Computed values

## surface reaction Ru(acac)2(CO)2* -> Ru(acac)(CO)2* + acac* on the (0001) surface of Ru precovered with 5.7 CO per nm², 1.59 nm² cell, acac: acetylacetonate
r2SCAN+rVV10//rev-vdW-DF2 results
remark: the same calculation in rev-vdW-DF2 missed its lab check on clean surfaces' barriers; a lower path may have been missed; any barrier to entering the layer is left out; DFT didn't follow the whole path
energy of the transition state relative to the gas-phase reactant: -2.45 eV

## c-CeO2(100) (fluorite, Fm-3m, free-standing slab, 6 cation layers), at -2% biaxial strain, bare
r2SCAN+rVV10 results
remark: not checked against measurements; the k-mesh can miss a band edge
ionisation energy (mean of both faces): 7.37 eV
electron affinity (mean of both faces): 5.37 eV
calculated band gap (counting any surface states): 2.00 eV